DFT results

Within PBE0-D3(BJ)/SMD//B3LYP-D4, Si–N bond scission by N(CH3)4⁺/OH⁻ in water for the Si(OH)3-NHSiH3 cluster model of silicon nitride (microsolvated by 3 additional H2O, c(preassociated etchant) = 1 mol/L, associative path) (remark: this method missed its lab check; in ωB97M-V/SMD it lies below a neighboring minimum, so is no barrier from that side) is found to have a Gibbs energy ΔG at 25 °C of transition state 3 (silicon–nitrogen bond cleavage accompanied by hydrogen transfer) referenced to infinitely separated reactants of 29.4 kJ/mol.

Within r²SCAN on r²SCAN+rVV10 geometries, an unsupported 6-cation-layer HfO2 (100) slab cleaved from the antipolar Pbca phase (planes indexed using lattice constants 10.0, 5.2, 5.0 Å, after adsorption of 3 H2O on each face of the 26 Å² cell) (remark: not checked against measurements) is found to have a formation energy relative to monoclinic P21/c bulk and gas-phase H2O at 0 K of -86.4 meV per cation and an E(parent bulk) − E(monoclinic P21/c bulk) of 44.1 meV per cation.

Within r2SCAN, an O atom (bonded to 2 In and 1 Ga; 3.59 Å from the defect) at interstitial H (charge -1; as a hydroxyl; nearest metals Ga at 2.5 Å, Ga at 2.5 Å, Ga at 2.7 Å, Ga at 3.0 Å and Ga at 3.1 Å) in In-Ga-O in the amorphous phase (In:Ga at. ratio 1:5) (remark: such values missed their lab check; a learned potential made the glass; metals trap two of the electrons, and in HSE06 such forms are almost never as stable as charge +1; includes a lasting rearrangement of the glass) is found to have a ¹⁷O C_Q of 4.84 MHz and a quadrupolar asymmetry of 0.38.

an M-phase (P21/c) ZrO2 (110) film with 8 layers of metal ions and vacuum on both sides (NH3 adsorbed on both faces, 1 per 39 Å² on each) was studied in one-shot HSE06 on r²SCAN+rVV10 orbitals and geometries (remark: not checked against measurements; sensitive to the arrangement of H; the k-mesh can miss a band edge), where its electron affinity measured from the bulk EC to the mean of the two surface vacuum levels equals 0.29 eV.

Within r²SCAN+rVV10, BuPO3H2 adsorbed on amorphous SiO2 with 2.1 OSiMe3 and 2.1 OH per nm² (coverage 0.69 per nm², intact) (remark: one small patch, and a learned potential made the glass; the surface is metastable, as it has a lower form) is found to have a smallest H-acceptor separation among surface-donated O-H···O hydrogen bonds of 1.56 Å, a largest change in O–H bond distance upon adsorption of 0.035 Å and a largest change in P–O bond distance upon adsorption of -0.028 Å.

C_Si in TiSi(210) (Si/Ti-terminated, site depth 0.7 Å) (axes b < c < a) was studied in rev-vdW-DF2 (remark: this method missed its lab check on pure metals), where its reaction energy for C substitution on the Si site, consuming CH4(g) and producing 2 H2(g) and Si(s) equals 3.02 eV and its energy of segregation from the corresponding site 5.0 Å deep to this site (negative if favorable) equals 0.21 eV.

Within CCSD(T)//ωB97X-D3(BJ), gaseous AlH2(iPr) (name: dihydrido(isopropyl)aluminium) (remark: not checked against measurements) is found to have an adiabatic electron affinity of 0.34 eV and a VDE of the anion of 0.95 eV.

Within rev-vdW-DF2, the reaction SiHCl2* → SiCl2* + H* on Si-terminated C54-TiSi2(111) (remark: this method missed its lab check) is found to have a reaction barrier measured from the adsorbed reactant of 0.32 eV.

Within DD-r²SCAN, a nearest-neighbor N_i–Sb_Si pair in diamond cubic Si in Fd-3m (spin-polarized, total moment 0 μB at charge state +2 and 1 μB at charge state +1) (remark: such barriers missed their lab check, and real ones can be far lower) is found to have a classical hole-capture energy barrier from the crossing of the configuration-coordinate curves, initial charge +1 of 0.01 eV and a ΔEb for h⁺ capture (Marcus), initial charge state +1 of 0.00 eV.

Within LC-ωPBE-D3(BJ)/SMD//B3LYP-D4, Si–C bond cleavage by HF in the low-k organosilicate cluster model Si(OH)F2-CH3 in aqueous solution (plus 3 explicit H2O, etchant conc. 1 M, proceeding associatively) (remark: this method missed its lab check; the change with temperature is unreliable) is found to have a log10 of the reaction rate per bond in 1/s from the Eyring equation at 80 °C with 1 M etchant of -10.5.

Within rev-vdW-DF2//r²SCAN+rVV10, the etch step *IrCl3 + *Cl → IrCl4(g) (the Ir is an adatom, and takes Cl from the terrace) on Ir(111) with 3.9×10¹⁴ Cl/cm² on its terrace (A = 1.02 nm² per surface cell) (remark: not checked against measurements) is found to have a reaction energy with the products still adsorbed of 0.31 eV and an energy change to the adsorbed product in its lowest-energy binding mode found of -0.11 eV.

gaseous IrF3 (name: iridium trifluoride) was studied in ωB97M-V without VV10//ωB97X-D3(BJ), where its dipole moment equals 2.21 D.

A nearest-neighbor P_Si–B_Si pair in β-Si3N4 in P6_3/m (charge -1, spin 1/2, about C1 symmetry, nucleus: Si with 4 N at 1.72 to 1.74 Å, 3.15 Å from the atom with the most spin) was studied in HSE06 (remark: this charge is never the stable one; the isotropic part lacks core polarization), where its A_iso(²⁹Si) equals -88.8 MHz and its anisotropic part b of the silicon-29 hyperfine interaction (where A∥ = a + 2b) equals -4.88 MHz.

Within r²SCAN+rVV10, antipolar orthorhombic (Pbca) ZrO2 doped with 6.25 cat.% Si (epitaxially strained to the (111) plane of the polar phase at -1% biaxial strain, in its own lowest-energy orientation, single Zr30Si2O64 SQS) (remark: not checked against measurements) is found to have a ΔE relative to the polar Pca2_1 film of 15.7 meV per formula unit.

Within r²SCAN+rVV10 with HSE06 band edges, In_As in alpha-As2Te3 in C2/m (Wyckoff position 4i, 6-fold coordinated by Te, average bond length 2.87 Å) (remark: a further charge may be stable; this method missed its lab check) is found to have an only thermodynamically stable charge state of 0.00 e.

Within LDA, a 5-layer stack of WS2 in AbA BcB CaC AcA CbC stacking (sites lettered from the bottom, anions in capitals) (remark: not checked against measurements) is found to have a vacuum-aligned VBM (upper-side vacuum) of -5.376 eV and an EC − E_vac,top of -4.443 eV.

MoCl5 adsorbed on a full inhibitor layer of butylsilane (bound by SiH3(nBu) + H* → SiC4H11* + H2; 2.7 per nm²), less one molecule per cell, on amorphous Al2O3 with 7.2 OH per nm² (1.11 nm² cell) was studied in HSE06-D3(BJ)//r²SCAN+rVV10 (remark: not checked against measurements; one patch of a glass that a learned potential made; the slab has a lower form), where its non-dissociative adsorption energy (negative if bound) equals -1.44 eV.

Within r2SCAN, tetragonal (P42/nmc) Hf0.5Zr0.5O2 doped with 6.25 at.% Si (cation basis) (epitaxially strained to the (111) plane of the polar phase at +1% biaxial strain, in its own lowest-energy orientation, single Hf15Zr15Si2O64 SQS) (remark: the same calculation in r2SCAN+rVV10 missed its lab check; the tetragonal cell is distorted, and is tetragonal only on average) is found to have an average low-frequency dielectric constant at constant strain of 32.3, a static εzz at fixed strain, z along the film normal and the fourfold axis at about 55° to z of 38.2, a lowest principal static dielectric constant at constant strain of 22.6, a middle eigenvalue of the static dielectric tensor at fixed strain of 33.7 and a greatest principal value of the static relative permittivity tensor at zero strain change of 40.6.

An unsupported 0.71-nm-thick nanosheet with (111) faces, made of Al3Sc in Pm-3m (3-layer slab at 300 K, current in the [10-1] direction, from site projections within atomic spheres) was studied in r2SCAN (remark: very sensitive to the Fermi level), where its ballistic conductance projected onto layer 1 from the top (Al + Sc), normalized to the total equals 32.0 % and its ballistic conductance projected onto layer 2 from the top (Al + Sc), normalized to the total equals 36.1 %.

TiNiSi-type ScRuSi (single-crystalline, (110) top surface, in-plane current with I ⟂ [001], specularity parameter p = 0 at all surfaces) was studied in r²SCAN + a Boltzmann size-effect model (remark: not checked against measurements; its bulk resistivity comes from a calculation that missed its lab check), where its 295 K resistivity of a square nanowire, 5 nm × 5 nm cross-section equals 149 micro-ohm cm, its 295 K resistivity of a square nanowire, 10 nm × 10 nm cross-section equals 127 micro-ohm cm and its 295 K resistivity of a square nanowire, 20 nm × 20 nm cross-section equals 117 micro-ohm cm.

V_O in amorphous In-Ga-Zn-O (In:Ga:Zn = 3:1:2 at. ratio) (168-atom model no. 5) was studied in DD-PBE0 + transition-state theory with r²SCAN prefactors (remark: a learned potential made the glass; not checked against measurements; the highest saddle's energy is only estimated), where its activation energy for defect diffusion (charge +2, 100–400 °C) equals 1.02 eV and its lg(D0 / cm² s⁻¹), charge state +2, Arrhenius fit over 100–400 °C equals -1.5.

polar orthorhombic (Pca21) ZrO2 with Mg on 3.12% of the cation sites and compensating vacancies on 1.56% of the O sites ((001) film at 0% biaxial strain, one quasi-random Zr31MgO63 cell) was studied in r²SCAN+rVV10, where its unit-cell volume per cation site equals 33.89 Å3, its average anion off-centring along the polar direction, relative to the fluorite sites equals 0.273 Å and its mean in-plane stress (tensile positive) equals 0.0 GPa.

H_i in TaN in P-6m2 (P_H2 = 1 bar, solid solution only, compounds not considered) was studied in RPBE on rescaled r²SCAN geometries (remark: not checked against measurements), where its log₁₀ solubility of H (H/host atomic ratio) at 100 °C equals -19.9, its log₁₀ solubility of H (H/host atomic ratio) at 400 °C equals -12.8 and its log₁₀ solubility of H (H/host atomic ratio) at 800 °C equals -9.5.

amorphous indium zinc oxide (In:Zn = 1:1 in atomic ratio) with interstitial hydrogen (average of all samples) was studied in DD-PBE0 (remark: a learned potential made the glass; not checked against measurements), where its depth of the (+1/-1) level below the conduction band edge with each charge state at its most stable site and only the hydride counted at -1 equals -0.82 eV.